With rVV10, we obtain for Cr on the Mo site (Cr$_{\mathrm{Mo}}$) (site 2 of 2) in ordered Mo$_{0.75}$W$_{0.25}$S$_2$ (space group Imm2) (1/6 substitution) a calculated widest gap near the Fermi level of 0.538 eV and a calculated gap between filled and empty levels of 0.538 eV.
Calculations on ordered NbAs$_{0.25}$P$_{0.75}$ (space group Cm) with DFT (r2SCAN) yield a lattice constant a of 12.01 Å, a lattice constant b of 3.352 Å, a lattice constant c of 6.763 Å, a density of 6.859 g/cm³, a mean distance to the nearest neighbour of 2.548 Å and a β of the conventional cell of 106.3 °.
With DFT (PBE), we obtain for a neutral W monovacancy (V$_{\mathrm{W}}$) in ordered W$_{0.5}$Mo$_{0.5}$O$_3$ (space group P4mm) (32-atom supercell, referenced to the pure elements) (remark: doubtful) a formation energy of 17.07 eV.
Calculations on a neutral O monovacancy (V$_{\mathrm{O}}$) in α-BiFeO$_3$ (supercell of 30 atoms) with DFT (PBE) yield a net spin moment of the cell of 0.005 μB and a largest spin moment on one atom of 3.705 μB.
With PBE+D3(BJ), we obtain for a neutral Zr vacancy in HfZrS4 (space group P-3m1) (24-atom cell) (remark: doubtful: the moment doesn't fit the electron count, so bands are partly filled on this k-mesh) a calculated widest gap near the Fermi level of 0.504 eV and a calculated gap between filled and empty levels of 0.000 eV.
Calculations on an ultrathin sheet of CdCl$_2$ (space group R$\bar{3}$m) (3 monolayers) with r2SCAN+D3(BJ) yield an electron affinity of 3.98 eV.
Calculations on N substituting for C (site 1 of 2) in 4H-SiC (space group P63mc) (1 in 16) with DFT (PBE) yield a substitution energy of 0.17 eV.
Calculations on ordered Hf$_{0.25}$Zr$_{0.75}$N (space group Cmmm) with DFT (PBE) yield a volume of 12.0 Å³ per atom.